YSbF6 [Pm]; r2SCAN, of the electrons alone, at long wavelengths; RI: 1.705; Δn: 0.054
PbBiO2I [I4mm]; r2SCAN, of the electrons alone, at long wavelengths; RI: 2.544; Δn: 0.172